First-principles data

DFT (r2SCAN) predicts that BaSr3Au4 (Im-3m, #229) has a Vzz at the Ba nucleus of 0.00 ×10²¹ V/m², a Vzz at the Sr nucleus of 1.48 ×10²¹ V/m², a ηQ(Sr) of 0.00, a magnitude of the Sr quadrupole coupling constant of 10.9 MHz and a maximum strontium nuclear quadrupole resonance (NQR) frequency of 1.81 MHz.
DFT (r2SCAN) gives RbSnIO6 (P6322) a mn* parallel to the (001) plane of 0.51 mₑ and a c-axis electron effective mass of 0.99 mₑ.
r2SCAN+rVV10 gives CaInBi (Cmcm) a density of states at the Fermi energy of 0.061 per eV per atom.
DFT (r2SCAN) gives Ca2Ir3PtSn4 (P-4m2, #115) an occupation n_5p per Sn atom of 2.9 and a Sn 5p-band center vs. EF (occupied states) of -3.69 eV.
DFT (r2SCAN) predicts that GaZrSe (P4/nmm) has a cell volume per atom of 19 Å3/atom.
r2SCAN+rVV10 predicts that BaPtCuBi2 (P21/m, #11) has a DOS at EF with SOC of 0.30 per eV per atom.
DFT (r2SCAN) gives BaMg2V2O8 (R-3, #148) a shear modulus G of 47.3 GPa, an elastic modulus of 117 GPa, a Poisson coefficient of 0.24, a ρ of 4.15 g/cm^3, a bulk modulus (K) of 64.3 GPa and an elastic anisotropy index Aᵁ of 0.96.
DFT (r2SCAN) predicts that FeV2S4 (P1, #1) has a theoretical energy gap of 0.1 eV.
DFT (r2SCAN) gives Sc6Pd5Bi (Immm, #71) a reflectance trough wavelength of 470 nm and a reflectance at the local minimum of the reflection spectrum of 29 %.
DFT (r2SCAN) predicts that YScPtAu (P4mm, #99) has an elastic tensor component C11 of 158 GPa, an elastic tensor component C12 of 91.6 GPa, an elastic tensor component C13 of 97.7 GPa, an elastic tensor component C33 of 165 GPa, an elastic tensor component C44 of 35.0 GPa and an elastic tensor component C66 of 40.5 GPa.
DFT (r2SCAN) gives FePt6Ag (P4/mmm, #123) a Vzz at the Fe nucleus of -0.42 ×10²¹ V/m², a ηQ(Fe) of 0.00, a Vzz at the Ag nucleus of 1.79 ×10²¹ V/m² and a ηQ(Ag) of 0.00.
DFT (r2SCAN) gives CrRuRhSi (F-43m, #216) a real relative permittivity (n² − k²) at 633 nm of 13 and an imaginary part of the dielectric function at 633 nm of 29.